DFT results

With SCAN, we obtain for Cu3Au-type Cu3Pt (111) (10.6 Å film) (remark: doubtful: it includes the strain energy of another functional's geometry) a surface energy of 1.66 J m⁻².
With DFT-PBE, we obtain for orthorhombic PtNiSi2 (010) in Pmc21 (17.6 Å film) a surface energy of 1.97 J m⁻².